HSE06 ΔSCF on r²SCAN+rVV10 geometries run on α-quartz SiO₂(0001) with a geminal silanol density of 9.7 nm⁻², B atom (bonded to 3 H, and to O of the surface) of intact adsorbed BH3, adsorbed at an areal density of 0.70/nm² (remark: its lab check passed, but had no case like this) finished: BE(B 1s) relative to E_vac of the surface prior to adsorption (single-line experimental calibration) = 194.52 eV
PBEsol ΔSCF on r²SCAN+rVV10 geometries run on hydroxylated monoclinic HfO2(001), with 7.6 bridging OH per nm², B atom (in B2H6; bonded to 4 H) of reacted B2H6 (rearranged), coverage 0.95 per nm² (remark: its lab check passed, but had no case like this; other products may be lower) finished: BE(B 1s) relative to E_vac of the surface prior to adsorption (single-line experimental calibration) = 193.81 eV
PBEsol ΔSCF on r²SCAN+rVV10 geometries run on W(110) (clean surface), B atom (in BCl2; bonded to 2 Cl, and to 3 W of the surface) of the adsorbed product of the step BCl3 → BCl2* + Cl*, adsorbed at an areal density of 0.88/nm² (remark: its lab check passed, but had no case like this; the product may have lower forms) finished: E_B(B 1s) (E_F = 0, calibrated to one experimental line) = 190.05 eV
r²SCAN ΔSCF on r²SCAN+rVV10 geometries run on (111) facet of MgO, hydroxylated to 13.1 bridging OH per nm², B atom (bonded to 3 Cl, and to O of the surface) of intact adsorbed BCl3, adsorbed at an areal density of 1.09/nm² (remark: its lab check passed, but had no case like this; a bond of the surface opens) finished: BE(B 1s) relative to E_vac of the surface prior to adsorption (single-line experimental calibration) = 195.39 eV